First-principles data

Formula & Space group & Case & Functional & Remark & Result \\
\hline
monoclinic hafnium(IV) oxide & P2$_{1}$/c & pair made of Zr at the Hf position and La at the Hf position, spin-polarized, total moment 1 μB at charge state 0 and 0 μB at charge state -1 & DD-r²SCAN & such barriers missed their lab check, and real ones can be far lower & classical electron capture barrier at charge 0 from the configuration coordinate diagram 1.68 eV \\
4H-SiC & P63mc & B on C's site next to Mg on Si's site, on the hexagonal site of Si and the quasi-cubic site of C, net spin 2 μB at charge +1 and 1 μB at charge 0, in a metastable form at charge +1 & DD-r²SCAN & one charge is never the lowest (negative U); from an extrapolated curve; such barriers missed their lab check, and real ones can be far lower & classical barrier for hole capture at charge state 0 (configuration-coordinate diagram) 0.01 eV \\